anatase titanium(IV) oxide (I4₁/amd, #141), gadolinium atom occupying a titanium lattice site (Gd_Ti) | DFT-HSE06 (remark: this charge state isn't settled) | nearest-neighbor Gd-O distance (charge state +3): 2.06 Å | off-centre displacement of the Gd atom at charge +3: 0.65 Å | nearest-neighbor Gd-O distance (charge state +2): 2.12 Å | off-centre displacement of the Gd atom at charge +2: 0.15 Å | nearest-neighbor Gd-O distance (charge state +1): 2.14 Å | off-centre displacement of the Gd atom at charge +1: 0.16 Å
trigonal yttrium oxide fluoride, gadolinium atom occupying an yttrium lattice site (Gd_Y) | DD-RSH-CAM (remark: this charge state isn't settled) | nearest-neighbor Gd-O distance (charge state -1): 2.31 Å | off-centre displacement of the Gd atom at charge -1: 0.06 Å | nearest-neighbor Gd-O distance (charge state -2): 2.30 Å | off-centre displacement of the Gd atom at charge -2: 0.13 Å
monoclinic hafnium dioxide, gadolinium atom occupying a hafnium lattice site (Gd_Hf) | DFT-HSE06 | nearest-neighbor Gd-O distance (charge state +1): 2.18 Å | off-centre displacement of the Gd atom at charge +1: 0.18 Å
α-Ga2O3 (R-3c), Gd on Ga's site | DFT-HSE06 | nearest-neighbor Gd-O distance (charge state +2): 2.09 Å | off-centre displacement of the Gd atom at charge +2: 0.56 Å | nearest-neighbor Gd-O distance (charge state +1): 2.14 Å | off-centre displacement of the Gd atom at charge +1: 0.35 Å | nearest-neighbor Gd-O distance (charge state 0): 2.11 Å | off-centre displacement of the Gd atom at charge 0: 0.31 Å